DFT results

At the Eliashberg theory (on r2SCAN's linear response, with PBEsol's spin-orbit correction) level, HfAl₄C₄ (P-3m1) shows a r2SCAN electronic specific heat coefficient γ, including any spin-orbit correction of 2.32 mJ/(mol K²), an anisotropic Eliashberg Tc with the r2SCAN functional (incl. SOC correction, if any) of 0.1 K, an electron-phonon coupling parameter λel-ph of 0.26, a superconducting transition temperature from isotropic Eliashberg theory of 0.0 K, an electron–phonon coupling constant times mean square phonon energy (r2SCAN, including any spin–orbit correction) of 585 meV² and an α²F-weighted log-average phonon energy from r2SCAN, including any correction for SOC of 33.3 meV.
At the r2SCAN with the coupling to phonons level, Nb7Rh (R-3m) shows a r2SCAN electronic specific heat coefficient γ, including any spin-orbit correction of 19.84 mJ/(mol K²).
At the r2SCAN with the coupling to phonons level, SrLa2Ga6 (P6/mmm) (spin-orbit: if heavy) shows a r2SCAN electronic specific heat coefficient γ, including any spin-orbit correction of 10.02 mJ/(mol K²).
At the Eliashberg theory (on r2SCAN's linear response, with PBEsol's spin-orbit correction) level, TaW₂ (Fmmm) shows a r2SCAN electronic specific heat coefficient γ, including any spin-orbit correction of 2.99 mJ/(mol K²), an anisotropic Eliashberg Tc with the r2SCAN functional (incl. SOC correction, if any) of 0.0 K, a r2SCAN electron-phonon coupling constant λ including any spin-orbit correction of 0.18, a r2SCAN superconducting transition temperature from isotropic Eliashberg theory including any spin-orbit correction of 0.0 K, a twice the first moment of the Eliashberg function α²F(ω) of 63.7 meV² and an α²F-weighted log-average phonon energy from r2SCAN, including any correction for SOC of 17.2 meV.
At the Eliashberg theory (on r2SCAN's linear response, with PBEsol's spin-orbit correction) level, HfZr₄C₅ (I4/mmm) shows a r2SCAN electronic specific heat coefficient γ, including any spin-orbit correction of 3.03 mJ/(mol K²), an anisotropic Eliashberg Tc with the r2SCAN functional (incl. SOC correction, if any) of 0.0 K, an electron-phonon coupling parameter λel-ph of 0.18, a superconducting transition temperature from isotropic Eliashberg theory of 0.0 K, an electron–phonon coupling constant times mean square phonon energy (r2SCAN, including any spin–orbit correction) of 452 meV² and an α²F-weighted log-average phonon energy from r2SCAN, including any correction for SOC of 40.7 meV.
At the Eliashberg theory (on r2SCAN's linear response, with PBEsol's spin-orbit correction) level, ZrSi2-type HfSi₂ shows a r2SCAN electronic specific heat coefficient γ, including any spin-orbit correction of 1.95 mJ/(mol K²), an anisotropic Eliashberg Tc with the r2SCAN functional (incl. SOC correction, if any) of 0.0 K, a r2SCAN electron-phonon coupling constant λ including any spin-orbit correction of 0.26, a r2SCAN superconducting transition temperature from isotropic Eliashberg theory including any spin-orbit correction of 0.0 K, a twice the first moment of the Eliashberg function α²F(ω) of 232 meV² and an α²F-weighted log-average phonon energy from r2SCAN, including any correction for SOC of 23.7 meV.
According to Eliashberg theory (on r2SCAN's linear response, with PBEsol's spin-orbit correction), HfTa₂N (P4/nmm) has a r2SCAN electronic specific heat coefficient γ, including any spin-orbit correction of 8.58 mJ/(mol K²), an anisotropic Eliashberg Tc with the r2SCAN functional (incl. SOC correction, if any) of 2.7 K, an electron-phonon coupling parameter λel-ph of 0.60, a superconducting transition temperature from isotropic Eliashberg theory of 2.3 K, a superconducting gap variation across the Fermi surface (r2SCAN, SOC-corrected where applicable) of 63 % and a clean-limit London penetration depth (r2SCAN, with any spin-orbit correction) of 56 nm.
According to r2SCAN with the coupling to phonons, Sc2Zn15Al2 (R-3m) has a r2SCAN electronic specific heat coefficient γ, including any spin-orbit correction of 11.81 mJ/(mol K²).
According to r2SCAN with the coupling to phonons, Y₃As₂Se (Immm) has a r2SCAN electronic specific heat coefficient γ, including any spin-orbit correction of 4.37 mJ/(mol K²).
At the r2SCAN with the coupling to phonons level, Li5Ca3Ag2 (P4/mbm) shows a r2SCAN electronic specific heat coefficient γ, including any spin-orbit correction of 16.90 mJ/(mol K²).
At the Eliashberg theory (on r2SCAN's linear response, with PBEsol's spin-orbit correction) level, GaSnO₂ (R-3m) shows a r2SCAN electronic specific heat coefficient γ, including any spin-orbit correction of 1.32 mJ/(mol K²), an anisotropic Eliashberg Tc with the r2SCAN functional (incl. SOC correction, if any) of 0.3 K, an electron-phonon coupling parameter λel-ph of 0.37, a superconducting transition temperature from isotropic Eliashberg theory of 0.1 K, a clean-limit London penetration depth (r2SCAN, with any spin-orbit correction) of 35 nm and an intrinsic coherence length ξ0 (r²SCAN, SOC-corrected where applicable) of 9885 nm.
At the r2SCAN with the coupling to phonons level, Rh2Ag (P-3m1) shows a r2SCAN electronic specific heat coefficient γ, including any spin-orbit correction of 9.25 mJ/(mol K²).
According to r2SCAN with the coupling to phonons, Li₅Sr₃Ag₂ (P4/mbm) has a r2SCAN electronic specific heat coefficient γ, including any spin-orbit correction of 15.28 mJ/(mol K²).
At the r2SCAN with the coupling to phonons level, La2Ga2Se (R-3m) shows a r2SCAN electronic specific heat coefficient γ, including any spin-orbit correction of 5.40 mJ/(mol K²).
At the Eliashberg theory (on r2SCAN's linear response, with PBEsol's spin-orbit correction) level, antiperovskite Y₃SnC shows a r2SCAN electronic specific heat coefficient γ, including any spin-orbit correction of 6.62 mJ/(mol K²), an anisotropic Eliashberg Tc with the r2SCAN functional (incl. SOC correction, if any) of 0.0 K, an electron-phonon coupling parameter λel-ph of 0.27, a superconducting transition temperature from isotropic Eliashberg theory of 0.0 K, an electron–phonon coupling constant times mean square phonon energy (r2SCAN, including any spin–orbit correction) of 180 meV² and an α²F-weighted log-average phonon energy from r2SCAN, including any correction for SOC of 18.3 meV.
At the r2SCAN with the coupling to phonons level, Tc2RuAl2B2 (Cmmm) (spin-orbit: if heavy) shows a r2SCAN electronic specific heat coefficient γ, including any spin-orbit correction of 5.58 mJ/(mol K²).